DFT results

Ag$_3$Pd$_3$InSb in No. 44 was studied in DFT (PBEsol), where its mean density of states in a window of roughly ±0.2 eV centred on E$_F$ equals 0.383 states/eV per atom.
Au$_2$PbSb in No. 123 was studied in rMS-RPBEl, where its mean density of states in a window of roughly ±0.2 eV centred on E$_F$ equals 0.438 states/eV per atom and its average Fermi velocity equals 11.36 10⁵ m/s.
Within SCAN+rVV10, Ti$_4$CoCu in No. 123 is found to have a mean density of states in a window of roughly ±0.2 eV centred on E$_F$ of 0.585 states/eV per atom, a spin polarization near the Fermi level of -0.64 % and a largest on-site spin moment of 1.137 μ_B.
WMn$_2$Ge in No. 123 (+2.25% equibiaxial strain in (001), other strain components zero) was studied in HSE06 hybrid DFT, where its mean density of states in a window of roughly ±0.2 eV centred on E$_F$ equals 0.153 states/eV per atom and its average Fermi velocity equals 5.652 10⁵ m/s.